DFT results

formula & space group & system & method & remark & result & lab value \\
\hline
Li2SiS3 & Cmc21 & - & strained cells' levels (r²SCAN, without spin-orbit coupling) & - & deformation potential constant E$_{1}$ for electrons 2.0 eV & - \\
Be$_{2}$Ni$_{3}$Ho & P6/mmm, hexagonal & - & r²SCAN & - & calculated density 8.28 g/cm³; decomposition energy (negative if stable) -24 meV per atom; N(E$_{F}$) 0.42 per eV per atom & - \\
Li$_{4}$Ba$_{3}$Bi$_{4}$ & Immm, no. 71 & - & r²SCAN+rVV10 & - & net magnetic moment μ 0.00 Bohr magnetons per atom & - \\
Ag$_{4}$Mo$_{5}$O$_{17}$ & P-1, no. 2 & - & r²SCAN & - & phonon mean free path at which the normalized cumulative κ$_{L}$ reaches 0.5 (BTE with r2SCAN, T = 300 K) 9.5 nm; four-phonon scattering fraction for heat-carrying modes at 300 K from the Boltzmann transport equation with r2SCAN 14.7 % & - \\
BaP2 & P21/c & - & r²SCAN & - & K$_{0}$ 38 GPa & - \\
Cu$_{2}$ZrSe$_{2}$S & C2/m, no. 12 & - & perturbation theory (r²SCAN) & - & ε$_{∞}$ (AMSET input) 10.0 & - \\
ZnSO3 & Pnma & temperature: 300 & Boltzmann equation in PET-MAD, on a structure that the potential relaxed and DFT didn't & - & relative weight of the Wigner coherence term in κ$_{lat}$ at 300 K (BTE with an ML interatomic potential) 27.24 %; MLIP-BTE ratio of four-phonon to total scattering for heat-conducting modes at T = 300 K 15.9 %; phonon mean free path at which the normalized cumulative κ$_{L}$ reaches 0.5 (BTE with an MLFF, T = 300 K) 4.1 nm; lattice contribution to the a-axis thermal conductivity at 300 K (MLFF + BTE) 1.30 W/mK; κ$_{L}$ along b at 300 K (BTE, MLIP) 1.71 W/mK; lattice contribution to the c-axis thermal conductivity at 300 K from Boltzmann transport theory with a machine learning potential (MLP) 1.29 W/mK & - \\
PdZn3 & I4/mmm & - & r²SCAN & - & volume 13.9 Å^3/atom & - \\
BiMn2O6 & P-31m & - & r²SCAN, for the best-conducting or the mean polarisation & above a zero of ε1 at 0.48 eV that is too damped to count & energy of the first plasmon for the polarisation of highest conductivity or averaged over polarisations 10.13 eV & - \\
antiperovskite Sr$_{3}$GeO & Pnma, no. 62 & - & r²SCAN & - & calculated density 4.53 g/cm³; decomposition energy (negative if stable) -17 meV per atom; cohesive energy 4.02 eV atom⁻¹ & - \\
SrNdAlO$_{4}$ & I4mm, no. 107 & - & r²SCAN & - & volume 12.3 Å^3/atom & - \\
Cu$_{5}$Ag$_{2}$ & I4/mmm, no. 139 & - & r²SCAN & - & E$_{f}$ 0.06 eV atom⁻¹ & - \\
antiperovskite Y$_{3}$AlC & - & - & r²SCAN & - & fraction of the positive contribution to thermal expansion canceled by modes with negative Grüneisen parameters at 300 K (r2SCAN) 0.00 %; r2SCAN full-QHA average linear CTE at 300 K 7.7 10⁻⁶/K & - \\
TbHBr2 & P63/mmc & - & full matrix elements in PBEsol, on HSE06's bands & - & full-matrix-element electron mobility 9 cm²/(V s) & - \\
Zr$_{4}$SnSi$_{3}$ & P2$_{1}$/m, no. 11 & - & r²SCAN & - & calculated density 6.20 g/cm³; decomposition energy (negative if stable) 81 meV per atom; cohesive energy 5.82 eV atom⁻¹; N(E$_{F}$) 0.24 per eV per atom & - \\
Sr$_{2}$Ni(SeO$_{3}$)$_{3}$ & P-1, no. 2 & - & Boltzmann equation in r²SCAN+U & - & wave-like tunneling fraction of the lattice thermal conductivity at 300 K from the Boltzmann transport equation with r2SCAN+U 29.45 %; mean phonon Γ/ω (r2SCAN+U, 300 K) 4.1 % & - \\
CdZnTe$_{2}$ & I-42d, no. 122 & carriers: electrons & PBEsol, with HSE06's band energies & - & μ$_{n}$ from full matrix elements, maximum over axes 1400 cm²/(V s); ab-plane electron mobility μ$_{e}$ for tetragonal, trigonal or hexagonal symmetry 1400 cm²/(V s); μ$_{e}$ ∥ c in a uniaxial crystal 1400 cm²/(V s); electron weighted mobility μ$_{w}$ (mobility × DOS mass^(3/2)) 47 cm²/(V s); electron transport lifetime τ$_{tr}$ 88 fs; magnitude of the Seebeck coefficient at an electron concentration of 10¹⁸ cm⁻³ in that model 200 μV K⁻¹ & - \\
magnesium aluminate spinel & - & - & PBE0 & - & E$_{f}$ -3.12 eV atom⁻¹ & formation enthalpy = -2300.3 kJ/mol (spinel, 298 K, assessed for consistency with phase equilibria) \\
MgAg6Sn & P4/mmm & - & GGA-PBEsol & - & E$_{f}$ -0.10 eV atom⁻¹ & - \\
magnesium selenite & Pnma, no. 62 & - & r²SCAN+rVV10 & - & shear modulus 65 GPa; E 160 GPa & - \\
Sn(SeO3)2 & P21/c & temperature: 300, grain: 50, mass of: Sn, mass: 47.9 & Boltzmann equation in the hybrid HSE06, with Sn's mass set to 47.9 & - & κ$_{l}$,avg (grain size 50 nm, T = 300 K, BTE/HSE06, mass of one species changed) 2.83 W/mK & - \\
BiSbTeSe$_{2}$ & R3m, no. 160 & - & r²SCAN+rVV10 & - & highest principal lattice thermal conductivity (LTC) at 300 K from an r2SCAN phonon BTE calculation 2.15 W/mK & - \\
Hg$_{8}$Bi & P-1, no. 2 & - & r²SCAN+rVV10 & - & net magnetic moment μ 0.00 Bohr magnetons per atom & - \\
Hf4GaC2 & Cmcm & - & r²SCAN & - & E$_{f}$ -0.84 eV atom⁻¹ & - \\
RbAuS & Cmcm, no. 63 & - & HSE06, with r²SCAN's spin-orbit correction & - & calculated energy gap of the photodiode's absorbing layer 2.73 eV & - \\
Fe$_{4}$B & Pm-3m, no. 221 & - & r²SCAN & - & volume 11.6 Å^3/atom & - \\
barium tetragermanate(11-21) slab & P321, no. 150 & - & r²SCAN & - & γ$_{surf}$ 0.91 J/m² & - \\
Tl$_{6}$WO$_{12}$ & R-3, no. 148 & - & r²SCAN+rVV10 & - & E$_{f}$ -1.17 eV atom⁻¹ & - \\
polar orthorhombic zirconium dioxide & - & - & r²SCAN, quasi-harmonic to first order & - & mean linear thermal expansion coefficient at 300 K from r2SCAN 7.1 10⁻⁶/K; average linear thermal expansion coefficient from 300 to 1000 K calculated with r2SCAN 8.4 10⁻⁶/K; r2SCAN-calculated mean Grüneisen constant at 300 K 1.56; α$_{V}$ B$_{T}$ (300 K, r²SCAN) 4.26 MPa/K; r2SCAN lattice thermal expansion coefficient (1/a)(da/dT) at 300 K 8.8 10⁻⁶/K; r2SCAN b-axis CTE at 300 K 5.8 10⁻⁶/K & ZrO2 (phase not stated): linear thermal expansion coefficient = 10.5 10⁻⁶/K (ceramic, hot isostatically pressed engineering zirconia), linear thermal expansion coefficient = 10.5 10⁻⁶/K (structural ceramic) \\
AgZn$_{2}$GaTe$_{4}$ & Cm, no. 8 & - & r²SCAN+rVV10 & - & highest principal lattice thermal conductivity (LTC) at 300 K from an r2SCAN phonon BTE calculation 3.02 W/mK & - \\
Hf3ZrO8 & P2 & (021) surface & r²SCAN & - & γ$_{surf}$ 1.59 J/m² & - \\
BaBi2Nb2O9 & I4/mmm & - & r²SCAN, without spin-orbit coupling, over all directions & - & electron effective mass m* 0.46 mₑ & - \\